Q: What does HSE06+D3(BJ) give for interstitial H near the interface of amorphous Al2O3 on monolayer MoS2 (0.1 Å into the monolayer MoS2 from interface 2, bonded to 1 O at charge +1, bonded to 1 Al at charge -1) (remark: one site in one model)?
A: The integrated spin density in charge state 0 is 1 Bohr magnetons, the shortest bond distance from the H atom, to a neighbouring S, charge state 0 is 1.409 Å, the IAO charge of the H atom, charge state 0 is 0.16 e and the Hirshfeld spin population of the most spin-polarized atom, Mo, charge state 0 is 0.67 Bohr magnetons.